First-principles data

| crystal | system | functional | remark | energy change on moving the solute from a substitutional site in bulk TiSi₂ to the segregation site [eV] |
|---|---|---|---|---|
| Co_Ti at the (113) twin boundary in C54 TiSi₂ | Ti-site substitution at a distance of 2.0 Å from the boundary plane, 0.72 nm² per solute atom, lattice parameters ordered a < b < c | r2SCAN meta-GGA | not checked against measurements | -0.44 |
| Ta_Ti substitutional defect at the coherent heterointerface of C54 TiSi₂(001) and α-quartz SiO₂(0001) (O-terminated) | in place of Ti, 1.2 Å from the interface plane, 0.59 nm² per solute atom, 1:1 surface-cell supercell match, 0.1° in-plane twist, strain of -2.9% and -3.4% applied to SiO₂, a < b < c | r2SCAN meta-GGA | not checked against measurements; an idealized interface, with no sites tried inside the SiO2 | 0.51 |